Computed values

compound & space group & case & functional & remark & average electron effective mass [m_e] \\
\hline
C$_{10}$H$_{8}$Cl$_{2}$CuI$_{2}$N$_{2}$ & P$\bar{1}$ & - & HSE06+D3(BJ) & doubtful & 2.96 \\
Li$_{2}$KICl$_{2}$ & I$\bar{4}$2m & - & DFT-r2SCAN & - & 0.43 \\
SnBi$_{4}$S$_{7}$ & Cm & -4.5% uniaxial strain along [100], other dimensions held & DFT-r2SCAN & - & 0.23 \\
Sb2TeO6 & Aea2 & - & TASK & - & 0.48 \\
BaHOI & P6$_{3}$mc & - & MS-B86bl & - & 0.39 \\
CHBr3 & P63 & at 3 GPa & DFT (LDA) & - & 0.80 \\
Bi$_{2}$O$_{3}$ & P$\bar{4}$2$_{1}$c & +1% biaxial strain in the (001) plane & SCAN & - & 0.35 \\
orpiment (As$_{2}$S$_{3}$) & P2$_{1}$/c & -1.2% uniaxial strain along [001] & rev-vdW-DF2 & - & 1.67 \\
lithium aluminum selenide & I$\bar{4}$2d, tetragonal & -0.8% [100] uniaxial strain & SCAN & - & 0.40 \\
SnMgSeTe & P6$_{3}$mc & - & rev-vdW-DF2 & - & 0.33 \\
NaCNS & Pbcm & - & DFT-PBEsol & - & 1.24 \\
CsCdBiBr$_{6}$ & P$\bar{3}$1c & - & DFT-PBEsol & - & 0.96 \\
InGaS$_{3}$ & R3m & - & HSE06+D3 & - & 0.29 \\
Pb$_{7}$S$_{2}$Se$_{2}$Te$_{3}$ & R$\bar{3}$m & - & DFT-PBEsol & - & 0.12 \\
MgNiSn2O6 & R3 & - & DFT-r2SCAN & - & 0.30 \\
C$_{6}$H$_{6}$In$_{2}$Cl$_{2}$Se$_{4}$ & P$\bar{1}$ & at 1 GPa & rVV10 & - & 0.94 \\
RbKSnCl$_{6}$ & I$\bar{4}$ & - & DFT (LDA) & - & 0.52 \\
C$_{8}$H$_{12}$S$_{4}$ & P$\bar{1}$ & at 1 GPa & TASK & - & 2.13 \\
SrPbF$_{6}$ & R$\bar{3}$ & - & DFT-HSE06 & - & 0.70 \\
Tl2SnCl6 & Fm-3m & -0.75% biaxial strain in the (001) plane & DFT-PBEsol & - & 0.41 \\
SbCl$_{5}$ & P2$_{1}$/c & - & DFT (LDA) & - & 1.01 \\
PbMoO4 & I41/amd & - & r2SCAN-L & - & 0.97 \\
Ca$_{2}$CrO$_{3}$Cl & P4/nmm & - & HSE12 & - & 1.89 \\
Lu2ScAlO6 & C2/m & -3% uniaxial strain along [010] & r2SCAN+D3(BJ)-ATM & - & 0.66 \\
C$_{18}$H$_{14}$N$_{2}$S$_{4}$ & P2$_{1}$/c & +1% biaxial strain in the (100) plane, other dimensions held & HSE06+D3(BJ) & doubtful & 3.10 \\
Mg6GeO8 & Fm-3m & +1.6% biaxial strain in the (001) plane & DFT-PBEsol & - & 0.35 \\
ordered Al$_{1.5}$Ga$_{0.5}$Se$_{3}$ & Cm & +1.5% biaxial strain in the (001) plane & DFT-PBEsol & - & 0.40 \\
Cu$_{2}$CdSiSe$_{4}$ & I$\bar{4}$2m & - & WC & - & 0.05 \\
AgLiCdSiS4 & I-4 & - & DFT-r2SCAN & - & 0.28 \\
CI$_{2}$Se$_{4}$ & Pna2$_{1}$ & at 6 GPa & HSE06+D3 & - & 0.33 \\
KRb3Li4Te4 & I4mm & - & DFT-PBEsol & - & 0.23 \\
pseudobrookite Sc$_{2}$TiO$_{5}$ & - & +2.4% biaxial strain in the (001) plane, other dimensions held & DFT-PBEsol & doubtful & 3.75 \\